| Formula | Symmetry | Case | Method | Average volume per atom [A^3/atom] |
|---|---|---|---|---|
| ZnGaAsS | R3m | (0001) biaxial strain, ε = +1.5% | PBEsol | 21.5 |
| MgYNi2Si2 | P-3m1 | - | r2SCAN | 15.6 |
| BaSrPdAg | F-43m | - | WC | 27.4 |
| H2HgNCl | Pmma | +0.5% [010] uniaxial strain | rVV10 | 15.4 |
| CaAgZnSi2 | I-4m2 | (001) biaxial strain, ε = +1.5% | LDA | 17.8 |
| Hg2Ag3 | C2/m | - | HISS | 19.2 |
| MgZn2S3 | P3m1 | under an applied pressure of 2 GPa | PBEsol+D3 | 19.3 |
| NbVMo2Se8 | Pmm2 | - | HSE06+D3(BJ) | 19.2 |